monoclinic GaCrF₄ (C2/c, #15) by r2SCAN+U -> average chromium spin moment with its induced spin polarisation included 3 Bohr magnetons
monoclinic BaTiSiO₅ (C2/c, #15) by r2SCAN -> number of 5p electrons per barium atom in filled states 5.9, occupied Ba 5p band centre relative to the VBM -9.77 eV, number of 3d electrons per titanium atom in filled states 1.9, occupied Ti 3d band centre relative to the VBM -3.01 eV, number of 3p electrons per silicon atom in filled states 0.9, occupied Si 3p band centre relative to the VBM -3.92 eV
rhombohedral PbAl₃(BO₃)₄ (R32, #155) by r2SCAN -> minimum B–O interatomic distance 1.37 Å, minimum Al–O interatomic distance 1.86 Å, minimum Pb–O interatomic distance 2.38 Å
C6H12CaN4O9S2 (P-1) by r2SCAN+rVV10 -> average QTAIM atomic volume of Ca 12.0 Å^3, average QTAIM atomic volume of C 9.9 Å^3, average QTAIM atomic volume of O 17.2 Å^3, average QTAIM atomic volume of N 13.2 Å^3, average QTAIM atomic volume of H 3.2 Å^3, average QTAIM atomic volume of S 5.0 Å^3